Calculated properties

| Formula | Case | Method | Remark | Result |
|---|---|---|---|---|
| scission of the germanium–oxygen bond in Ge(OH)F2-OSiH3 (a molecular model for the oxide of SiGe) by H3PO4 in water | 3 additional explicit waters, etchant concentration 1 mol/L, associative mechanism, alternative to the lowest-energy path located | PBE0-D3(BJ)/SMD//B3LYP-D4 | this method missed its lab check | Gibbs energy barrier at 25 °C (largest rise from the reactants or any minimum reached first) 39.6 kJ/mol |
| hydrolytic Si–N scission mediated by aqueous NH3 in a Si(NHSiH3)F2-NHSiH3 cluster representing silicon nitride | 3 additional explicit water molecules, 1 M etchant, associative mechanism | ωB97M-V/C-PCM//B3LYP-D4 | this method missed its lab check; ωB97M-V's Si-N barriers are far below those from measured etch rates | Gibbs energy barrier at 25 °C (largest rise from the reactants or any minimum reached first) 42.4 kJ/mol; log10 of the Eyring rate per bond in s⁻¹ (25 °C, 1 mol/L of etchant) 5.4 |
| aqueous cleavage of the Ge-Ge bond of GeH3-GeH3 (a cluster model of germanium) by water (helped by NH3) | reactants plus 3 explicit H2O, etchant conc. 1 M, direct non-adduct route | ωB97M-V/C-PCM//B3LYP-D4 | this method missed its lab check; ωB97M-V's barriers for Ge and SiGe are far above those from measured etch rates | Gibbs energy barrier at 25 °C (largest rise from the reactants or any minimum reached first) 138.9 kJ/mol; log10 of the Eyring rate per bond in s⁻¹ (25 °C, 1 mol/L of etchant) -11.5 |
| the aqueous oxidation of the Si-Si bond of SiH(SiH3)2-SiH3 (a cluster model of silicon) by HO2⁻ | 1 further explicit water, etchant at 1 mol/L, multistep oxidation | LC-ωPBE-D3(BJ)/SMD//B3LYP-D4 | this method missed its lab check; with so few waters the barrier may be far off | Gibbs energy barrier at 25 °C (largest rise from the reactants or any minimum reached first) 52.2 kJ/mol; log10 of the Eyring rate per bond in s⁻¹ (25 °C, 1 mol/L of etchant) 3.6 |
| Si–Si bond cleavage in the silicon cluster model SiF3-SiH3 by HF and H3O⁺ in aqueous solution | microsolvated by 3 additional H2O, c(preassociated etchant) = 1 mol/L, associative path | LC-ωPBE-D3(BJ)/SMD//B3LYP-D4 | this method missed its lab check | Gibbs energy barrier at 25 °C (largest rise from the reactants or any minimum reached first) 157.6 kJ/mol; log10 of the Eyring rate per bond in s⁻¹ (25 °C, 1 mol/L of preassociated etchant) -14.8 |
| solution-phase oxidation by ClO⁻ of the Si–Ge linkage in SiH(OH)2–GeH3 (a cluster mimicking SiGe, with water as solvent) | extra explicit H2O: 3, etchant: 1 mol/L, reaction type: multistep oxidation | r2SCAN-D4/SMD//B3LYP-D4 | this method missed its lab check; only the oxidant's O transfer was searched, and its Cl transfer may be much faster; ωB97M-V's barriers for Ge and SiGe are far above those from measured etch rates | Gibbs energy barrier at 25 °C (largest rise from the reactants or any minimum reached first) 29.7 kJ/mol; log10 of the Eyring rate per bond in s⁻¹ (25 °C, 1 mol/L of etchant) 7.6 |
| the aqueous cleavage of the Si-C bond of Si(OH)2F-CH2SiH3 (a cluster model of SiC or SiCO) by two HF | 3 further explicit waters, etchant at 1 mol/L, its parts already together, associative path | LC-ωPBE-D3(BJ)/SMD//B3LYP-D4 | this method missed its lab check; B3LYP-D4 and ωB97M-V disagree, so the saddle may be misplaced | Gibbs energy barrier at 25 °C (largest rise from the reactants or any minimum reached first) 144.7 kJ/mol; log10 of the Eyring rate per bond in s⁻¹ (25 °C, 1 mol/L of preassociated etchant) -12.6 |
| aqueous cleavage of the Si-C bond of Si(OH)2-CH2 in the ring Si(OH)2CH2(SiH2CH2) (a cluster model of SiC or SiCO) by acid hydrolysis with H3O⁺ | dissociative alternative pathway (not the lowest found), 3 added explicit waters, etchant concentration 1 M | DLPNO-CCSD(T)/CBS//B3LYP-D4 plus ωB97M-V/SMD solvation | this method missed its lab check; rough, as a constrained structure stands in for a saddle; probably too high, as the hydronium must stay beside the bond | Gibbs energy barrier at 25 °C (largest rise from the reactants or any minimum reached first) 122.4 kJ/mol |